Calculated properties

r²SCAN gives an added Nb atom in a-W₄N (geometry-optimized from the largest cavities, site average) (remark: a learned potential made the glass) a Bader charge of Nb at the transition state of the easiest hop of 1.07 e, a volume enclosed by the zero-flux surfaces around Nb at the lowest-barrier hop's saddle point of 14.0 Å3, a μ(Nb) at the saddle point, lowest-barrier hop of 0 μB and a shortest interatomic distance to Nb at the saddle point of the minimum-barrier jump of 2.14 angstrom.